Computed values

[HSE06 on r2SCAN+rVV10 geometries] Y-doped wurtzite GaN with Y on 41.7% of cation sites, stress-free, Ga28Y20N48 SQS supercell, one configuration (remark: this method missed its lab check): calculated band gap (counting any defect levels) = 2.9 eV
[HSE06 on r2SCAN+rVV10 geometries] P21/c monoclinic phase of Hf0.5Zr0.5O2 with C dopants occupying 12.5% of cation sites, stress-free, Hf14Zr14C4O64 SQS supercell, one configuration (remark: not checked against measurements): calculated band gap (counting any defect levels) = 4.3 eV
[HSE06 on r2SCAN+rVV10 geometries] rock salt GaN with Er on 41.7% of the cation sites, stress-free, one quasi-random Ga28Er20N48 cell (remark: this method missed its lab check; 4f levels left out): calculated band gap (counting any defect levels) = 2.5 eV
[HSE06 on r2SCAN+rVV10 geometries] zincblende Ga0.75Sc0.25N with 2.08% Lu cation substitution, stress-free, Ga35Sc12LuN48 SQS supercell, one configuration (remark: this method missed its lab check): calculated band gap (counting any defect levels) = 3.6 eV
[HSE06 hybrid DFT] Hf0.5Zr0.5O2, tetragonal, S.G. P42/nmc, 6.25% of cation sites occupied by Ti, stress-free, Hf15Zr15Ti2O64 SQS supercell, one configuration (remark: not checked against measurements; the tetragonal cell is distorted, and is tetragonal only on average): calculated band gap (counting any defect levels) = 5.2 eV
[r2SCAN+rVV10] monoclinic (P21/c) HfO2 with Al on 12.5% of the cation sites, Ti on 6.25% of the cation sites and compensating vacancies on 3.12% of the O sites, stress-free, one quasi-random Hf26Al4Ti2O62 cell (remark: not checked against measurements): calculated band gap (counting any defect levels) = 3.3 eV
[DFT (PBEsol)] vacancy-compensated Tm-doped Pca2₁ ZrO2, Tm on 18.8% of cation sites and vacancies on 4.69% of O sites, stress-free, Zr26Tm6O61 SQS supercell, one configuration (remark: not checked against measurements; the polar phase is strongly distorted; 4f levels left out): calculated band gap (counting any defect levels) = 3.6 eV
[DD-PBE0 on r2SCAN+rVV10 geometries] perovskite SrTiO3 with 2 Sn for Ti in 8 formula units, one quasi-random cell, stress-free, space group Cmc21 (remark: not checked against measurements; its symmetry isn't settled): calculated band gap = 3.8 eV
[HSE06 hybrid DFT] HfO2 (polar orthorhombic, Pca2_1) co-doped with La on 12.5% and Ti on 6.25% of cation sites, with charge-compensating vacancies on 3.12% of the O sublattice, stress-free, Hf26La4Ti2O62 SQS supercell, one configuration (remark: not checked against measurements; the polar phase is strongly distorted): calculated band gap (counting any defect levels) = 4.7 eV
[DFT-LDA] vacancy-compensated Al-doped Pca2₁ ZrO2, Al on 6.25% of cation sites and vacancies on 1.56% of O sites, epitaxially strained to the (001) plane of the polar phase at 0% biaxial strain, in its own lowest-energy orientation, single Zr30Al2O63 SQS (remark: not checked against measurements): calculated band gap (counting any defect levels) = 3.6 eV
[DFT-LDA] rutile TiO2 with 1 Ti replaced by Sn in a supercell of 8 formula units, film of Cm symmetry, (110) orientation, epitaxially clamped to SnO2 (remark: not checked against measurements): calculated band gap = 1.9 eV
[HSE06 on r2SCAN+rVV10 geometries] wurtzite AlN co-doped with Mg (16.7% of cation sites) and Ti (16.7% of cation sites), (0001) layer biaxially strained by 0%, one Al32Mg8Ti8N48 quasirandom cell, no configurational averaging (remark: this method missed its lab check): calculated band gap (counting any defect levels) = 2.7 eV
[r2SCAN+rVV10] Al-substituted rutile TiO2 (16-f.u. supercell, 2 Al_Ti, 1 oxygen vacancy), lowest arrangement found, (101) film strained 50% of the way to the lattice of SnO2, space group P1 (remark: not checked against measurements; the rutile cell can't hold a distortion that may lower it; for one orientation of the dopants): calculated band gap = 2.4 eV
[r2SCAN meta-GGA] rock salt ZnO with Li on 25% of the cation sites and Sc on 25% of the cation sites, stress-free, one quasi-random Zn24Li12Sc12O48 cell (remark: the same calculation in HSE06 missed its lab check): calculated band gap (counting any defect levels) = 3.2 eV
[HSE06 on r2SCAN+rVV10 geometries] polar orthorhombic (Pca21) Hf0.5Zr0.5O2 with La on 6.25% of the cation sites and compensating vacancies on 1.56% of the O sites, clamped to the polar phase's (111) plane at +3% biaxial strain, in its own lowest orientation, one quasi-random Hf15Zr15La2O63 cell (remark: not checked against measurements): calculated band gap (counting any defect levels) = 5.1 eV
[DFT-LDA] Dy-doped rocksalt AlN with 16.7% of the cation sites substituted, stress-free, Al40Dy8N48 SQS supercell, one configuration (remark: the same calculation in HSE06 missed its lab check; 4f levels left out): calculated band gap (counting any defect levels) = 1.8 eV
[DFT-LDA] O-deficient, Sr-doped monoclinic Hf0.5Zr0.5O2 (P21/c), 9.38% of cation sites holding Sr and 4.69% of O sites empty for charge neutrality, stress-free, Zr15Hf14Sr3O61 SQS supercell, one configuration (remark: not checked against measurements): calculated band gap (counting any defect levels) = 3.4 eV
[DD-PBE0 on r2SCAN+rVV10 geometries] (Al, H) co-doped rutile TiO2 (1 Ti-site Al and 1 interstitial H in 8 f.u.), most energetically favorable configuration examined, (110) film with 0% biaxial misfit strain, symmetry P1 (remark: not checked against measurements): calculated band gap = 3.5 eV
[HSE06 on r2SCAN+rVV10 geometries] Gd-doped rocksalt AlN with 8.33% of the cation sites substituted, stress-free, Al44Gd4N48 SQS supercell, one configuration (remark: this method missed its lab check; 4f levels left out): calculated band gap (counting any defect levels) = 3.8 eV
[HSE06 on r2SCAN+rVV10 geometries] polar orthorhombic (Pca21) ZrO2, (111) film, ε_biax = +2%, homogeneous ferroelectric switching, layer-swapping path (polar to spacer, spacer to polar) (remark: another path to the same state is lower): calculated band gap (at the transition state) = 6.0 eV
[DFT-LDA] layered hexagonal AlN doped with 8.33 cat% Lu, held flat, epitaxially strained to the (0001) plane of the wurtzite phase at 0% biaxial strain, single Al44Lu4N48 SQS (remark: the same calculation in HSE06 missed its lab check): calculated band gap (counting any defect levels) = 2.7 eV
[r2SCAN+rVV10] AbBcA BaCcB-stacked α-In2Se3 bilayer with the fourfold-coordinated sides facing outward, under +4% biaxial strain, stacking listed bottom to top, anions in uppercase (remark: not checked against measurements): calculated band gap = 0.6 eV
[HSE06 on r2SCAN+rVV10 geometries] tetragonal (P42/nmc) phase of HfO2 doped with Al on 6.25% of cation sites, with 1.56% of the O sites vacant for charge compensation, epitaxially strained to the (111) plane of the polar phase at +2% biaxial strain, in its own lowest-energy orientation, single Hf30Al2O63 SQS (remark: not checked against measurements; the tetragonal cell is distorted, and is tetragonal only on average): calculated band gap (counting any defect levels) = 5.9 eV
[r2SCAN+rVV10] rutile TiO2 with 2 Y for Ti and 1 W for Ti in 8 formula units, lowest arrangement found, stress-free, space group Imm2 (remark: not checked against measurements): calculated band gap = 2.8 eV